First-principles data

r2SCAN+rVV10 run on PbBrCl in Pnma finished: ΔEf = -1.28 eV atom⁻¹